Calculated properties

An O atom (bonded to 1 In and 3 Zn at 1.99 to 2.13 Å) in amorphous indium zinc oxide with an atomic In:Zn ratio of 1:1 (quenched structure 3, no defects) was studied in LAK on r2SCAN geometries (remark: such values missed their lab check; a learned potential made the glass), where its ¹⁷O quadrupolar coupling constant C_Q equals -2.67 MHz.

Sb-for-Sn substitution in suspended single-layer SnSe with puckered (phosphorene-like) structure was studied in HSE06, where its stable defect charge q (E<sub>F</sub> = midgap) equals 1 e, its most positive stable charge state equals 1 e and its lower limit of the stable charge-state range equals -1 e.

the reaction AlH(hfac)* → AlH* + hfac* on Ru(0001) (hfac: hexafluoroacetylacetonate) was studied in harmonic transition-state theory on RPBE//rev-vdW-DF2, where its log10 of the forward rate constant in s⁻¹ at 200 °C equals 0.5, its log10 of the forward rate constant in s⁻¹ at 300 °C equals 2.8, its log10 of the forward rate constant in s⁻¹ at 400 °C equals 4.4 and its common logarithm of the rate constant of the back reaction in s⁻¹ per site, at 300 °C and unit coverages equals 11.4.

the gas-phase ion-pair formation e⁻ + n-C3F7I → C2F5⁻ + CF2I⁺ + e⁻ (parent molecule: heptafluoro-1-iodopropane) was studied in B2GP-PLYP-D3(BJ)//ωB97X-D3(BJ) (remark: not checked against measurements), where its thermodynamic threshold (T = 0 K) equals 9.86 eV.

the gas-phase dissociative electron attachment e⁻ + InMe2(OiPr) → InMe2 + OiPr⁻ was studied in PBE0-D3(BJ)//ωB97X-D3(BJ) (remark: not checked against measurements), where its thermodynamic threshold (T = 0 K) equals 1.64 eV.

Within PBEsol on rescaled r2SCAN geometries, the Cl-F pair (Cl on Cu's site and F on Cu's site) in Cu in Fm-3m (108-site supercell, 4.86 Å apart, on lattice sites 4.37 Å apart, sharing no host neighbours) (remark: the same calculation in r2SCAN missed its lab check on indium's pairs in Cu and Ag) is found to have an E<sub>b</sub> (positive if bound) of -0.015 eV.

Within r2SCAN, a Ga atom (bonded to 4 O; 3.62 Å from the defect) at an O vacancy holding one H (charge -1; as H on metal; the missing O was bonded to 2 In, 1 Ga and 1 Zn; nearest metals In at 1.9 Å, Ga at 1.9 Å, Zn at 2.0 Å, In at 2.7 Å and Ga at 3.6 Å) in InGaZnO<sub>4</sub> (amorphous, quench rate = 270 K/ps) (remark: such values missed their lab check; a learned potential made the glass; it may ionize in a larger cell; metals trap two of the electrons, and in HSE06 such forms are almost never as stable as charge +1) is found to have a ⁷¹Ga NMR quadrupolar coupling parameter C_Q of 24.3 MHz and a quadrupolar asymmetry parameter η<sub>Q</sub> of 0.10.

Within PBE0-D3(BJ)/SMD//B3LYP-D4, the aqueous SiH<sub>3</sub>-H + OH⁻ reaction (Si-H bond broken) (plus 3 explicit H2O, etchant conc. 1 M, proceeding associatively on a path other than the lowest found) (remark: this method missed its lab check) is found to have a Gibbs energy of activation at 25 °C taken as the largest increase from the reactants or any preceding minimum of 74.0 kJ mol⁻¹.

Within scalar-relativistic r2SCAN, an isolated system of one neutral neon atom and one neutral barium atom (lowest electronic state found, unrestricted calculation) (remark: the basis may hold a barely bound electron too tightly) is found to have a N↑ − N↓ at 0.35 Å separation of 0.00.

[Ti(OH)(H<sub>2</sub>O)<sub>5</sub>]²⁺(aq) ⇌ [Ti(OH)<sub>2</sub>(H<sub>2</sub>O)<sub>4</sub>]⁺(aq) + H⁺(aq) was studied in PBE0-D3(BJ)/SMD//B3LYP-D4 with 12 explicit outer waters (remark: the same calculation in ωB97M-V/SMD missed its lab check; the method's mean absolute error on like measurements is 2.2 log units), where its −log K<sub>a</sub> at 25 °C equals 3.0.

the reaction Pt(MeCp)(CH3)2* → Pt(CH3)2* + (MeCp)* on Si-terminated PtSi(011) (axes b < a < c) was studied in rev-vdW-DF2 (remark: the barrier may be far too high, as the path may not begin at the reactant's lowest pose), where its r(Pt···C) of the scissile bond in the transition structure equals 2.60 Å, its magnitude of the imaginary frequency at the transition state in the rigid-slab approximation equals 79 cm-1, its q<sub>Bader</sub>(ads) at the TS equals -1.31 e and its ZPE(TS) − ZPE(reactant state) equals -0.04 eV.

Within LAK + Landauer transport, the bcc W(110) / 6 atomic planes of Ta-terminated anti-CdI2-type Ta2N(0001) / bcc W(110) junction (stacking listed from the bottom, 9:8:9 coincidence supercell, up to 2.1% strain, close-packed rows aligned) (remark: the same calculation in r2SCAN missed its lab check on sharp joins of pure metals; an idealized interface) is found to have a resistance-area product of 2.49 fΩ m², a mean electron reflection probability of 63.2 % and an areal Landauer conductance of 0.2532 ×10¹⁵ S/m².